First-principles data

| compound | symmetry | system | theory | remark | result |
|---|---|---|---|---|---|
| Ge3Si5 | Amm2 | +2% equibiaxial strain in (100) | SevenNet-0 (machine-learned potential) | - | lowest optical phonon at the zone centre (negative if imaginary) 96.50 cm⁻¹ |
| In2Al2AsSb3 | Pmm2 | -1.6% equibiaxial strain in (100) | GGA-PBEsol | - | lowest optical phonon at the zone centre (negative if imaginary) 35.00 cm⁻¹ |
| CdCl2 | - | sheet, +3% uniaxial strain in its plane, at right angles to a shortest lattice vector | GGA-PBE | - | lowest optical phonon at the zone centre (negative if imaginary) 112.5 cm⁻¹ |
| ScInO3 | R32 | - | MACE-MPA-0 (machine-learned potential) | - | lowest optical phonon at the zone centre (negative if imaginary) 147.2 cm⁻¹ |
| BaLi2 | P6/mmm | - | PET-OMat-S (machine-learned potential) | - | lowest optical phonon at the zone centre (negative if imaginary) 158.2 cm⁻¹ |
| chalcopyrite MgSnAs2 | - | - | GGA-PBE | - | lowest optical phonon at the zone centre (negative if imaginary) 61.02 cm⁻¹ |
| MnFe7 | Cmmm | - | MEAM (force field) | - | lowest optical phonon at the zone centre (negative if imaginary) 49.04 cm⁻¹ |
| Al3P2As | I-4m2 | - | GGA-PBE | - | lowest optical phonon at the zone centre (negative if imaginary) 106.8 cm⁻¹; mean electronic relative permittivity 8.577; long-wavelength refractive index (mean over directions) 2.929 |
| Zr2V3N5 | R-3m | - | MACE-MPA-0 (machine-learned potential) | - | lowest optical phonon at the zone centre (negative if imaginary) 89.79 cm⁻¹ |
| Sr2HfSnO6 | I4/m | - | SevenNet-0 (machine-learned potential) | - | lowest optical phonon at the zone centre (negative if imaginary) -79.98 cm⁻¹ |
| Zr6AlSiC4 | P-6m2 | - | MACE-MPA-0 (machine-learned potential) | - | lowest optical phonon at the zone centre (negative if imaginary) 62.86 cm⁻¹ |
| elemental gallium-I | - | - | GGA-PBEsol | - | lowest optical phonon at the zone centre (negative if imaginary) 74.11 cm⁻¹ |
| PbSiP2 | R3m | 2 GPa | PBE+D3(BJ) | doubtful: the k-mesh, or the interpolation on it, may be too coarse | lowest optical phonon at the zone centre (negative if imaginary) 56.62 cm⁻¹ |
| BaAl2ZrO6 | R32 | at 4 GPa | PET-OMAD-S (machine-learned potential) | - | lowest optical phonon at the zone centre (negative if imaginary) -253.7 cm⁻¹ |
| GaAl5PAs5 | P3m1 | - | SevenNet-l3i5 (machine-learned potential) | - | lowest optical phonon at the zone centre (negative if imaginary) 39.70 cm⁻¹ |
| BaAl2 | P4/nmm | - | r²SCAN | - | lowest optical phonon at the zone centre (negative if imaginary) 79.22 cm⁻¹ |